- amorphous In-Ga-Zn oxide (In:Ga:Zn = 1:1:4), O atom (bonded to 1 In and 2 Zn; 3.82 Å from the defect) at interstitial H (charge -1; as H on metal; nearest metals Zn at 1.7 Å, In at 2.0 Å, Zn at 2.4 Å, Zn at 3.1 Å and Ga at 3.3 Å): LAK on r²SCAN geometries (remark: such values missed their lab check; a learned potential made the glass; usually not the lowest form at this charge) nuclear quadrupole coupling constant C_Q of ¹⁷O 4.03 MHz